Hf4 Rh2 Ti3 Zr3 (R-3m), m/n superlattice, m = 2, n = 2 | r2SCAN | volume 20 Å³ per atom
Co2 Mn4 Si1 Sn1 (P-4m2), m/n superlattice, m = 1, n = 1 | MACE-MPA-0 (machine-learned potential) | volume 12 Å³ per atom